Computed values

- 4H-SiC, B–vacancy complex (B_C–V_C), polytype 4H, defect charge -1, C position with 4-fold Si coordination at 1.89 Å: DFT-r2SCAN (remark: such values missed their lab check) defect-induced change in the 1s binding energy of one carbon atom 2.7 Å from the center of the defect (initial-state model, relative to the perfect crystal) -0.51 eV, carbon 1s initial-state chemical shift in binding energy, referenced to the perfect lattice and averaged over the 2 atoms in the lower-valued of 2 distinct sets lying 2.8 Å from the centre of the defect -0.59 eV, C 1s BE shift vs. defect-free bulk in the initial-state approximation (single atom 2.8 Å from the defect centre, higher-valued of 2 environments at this distance) -0.54 eV, ΔE_B(C 1s) relative to the perfect crystal (initial state, mean of 2 atoms 3.3 Å from the defect centre) 0.12 eV, defect-induced change in the 1s binding energy of one carbon atom 3.5 Å from the center of the defect (initial-state model, relative to the perfect crystal) -0.47 eV, defect-induced change in the 1s binding energy of one carbon atom 4.4 Å from the center of the defect (initial-state model, relative to the perfect crystal) 0.08 eV